Calculated properties

- SnSi3C4 (space group P-43m): DFT-PBE direction-averaged hole mass mh (harmonic mean) 0.609 m_e
- AuAlSSe (space group Cc), lattice fixed to that of AgAlSSe: DFT (r2SCAN) direction-averaged hole mass mh (harmonic mean) 0.659 m_e
- GeHfO4 (space group P21): AM05 (remark: doubtful) direction-averaged hole mass mh (harmonic mean) 2.801 m_e
- WMoS3Se, two-dimensional (2D) nanosheet, +0.8% in-plane uniaxial strain perpendicular to the shortest lattice vector: DFT-PBEsol direction-averaged hole mass mh (harmonic mean) 0.504 m_e, E(ε) − E(0) 0.703 meV per atom, in-plane uniaxial stress (+ tensile, − compressive) 1.049 N/m
- Mg2SnGeO6 (space group R3): DFT-PBE direction-averaged hole mass mh (harmonic mean) 2.086 m_e
- BaCdOS (space group R3m): DFT-PBE (remark: doubtful) direction-averaged hole mass mh (harmonic mean) 1.347 m_e
- HZO (HfZrO4) (space group P-4m2), at 4 GPa: DFT-PBE (remark: doubtful) direction-averaged hole mass mh (harmonic mean) 1.624 m_e
- SrCaTe2 (space group P4/mmm): DFT-PBEsol direction-averaged hole mass mh (harmonic mean) 0.312 m_e, polycrystalline shear modulus in the Voigt-Reuss-Hill approximation 23.31 GPa, Young's modulus E in the Hill approximation 58.03 GPa, C11 67.34 GPa, C12 34.58 GPa
- YSc2Ga2N5 (space group Imm2), uniaxial strain ε = +1.6% along [001]: PW91 direction-averaged hole mass mh (harmonic mean) 0.446 m_e
- GeSiN2O (space group Cm), -1.5% uniaxial strain along [010]: DFT-PBE (remark: doubtful) direction-averaged hole mass mh (harmonic mean) 3.140 m_e
- aluminum antimonide (AlSb) (space group F-43m), under biaxial strain of +2.4% in the (111) plane, other dimensions fixed: DFT-PBE direction-averaged hole mass mh (harmonic mean) 0.139 m_e, E(ε) − E(0) 12.16 meV per atom, average in-plane stress (tensile positive) 2.642 GPa [experimental value: unstrained AlSb (F-43m): hole mass = 0.4 m_e (mean value)]
- BiSbSTe2 (space group R3m), biaxial ε∥ = +2.4%, (0001) plane: DFT (LDA) (remark: doubtful) direction-averaged hole mass mh (harmonic mean) 0.157 m_e